First-principles data

K2PbSnO3 in R3 by r²SCAN => net magnetic moment μ 0.00 μB/atom